Simulation summary

InGaZnO₄ (amorphous, quench rate = 3 K/ps), O atom (bonded to 1 In, 1 Ga and 1 Zn; 3.08 Å from the defect) at an O vacancy (charge +2; the missing O was bonded to 2 In and 2 Ga; nearest metals Ga at 2.0 Å, Ga at 2.3 Å, In at 2.5 Å, In at 2.5 Å and Ga at 3.0 Å); r2SCAN (remark: not checked against measurements; a learned potential made the glass; without the cell's charged background, about 0.2 eV higher per unit of positive charge; with the core hole its sign may differ); O 1s XPS binding energy shift (initial-state approximation) referenced to the mean of all O sites in the defect-free film: 0.07 eV; defect-induced initial-state shift in the O 1s binding energy of the same atom: 0.11 eV